DFT results

GGA-PBE gives a 2D slab of GaIn₄AlTe₃Se₃ (in-plane εxx = εyy = -0.75%) (remark: doubtful) an E_vac − E_CBM of 3.9 eV. r²SCAN gives a 2D slab of Bi₃SbTe₆ an E_vac − E_CBM of 4.2 eV.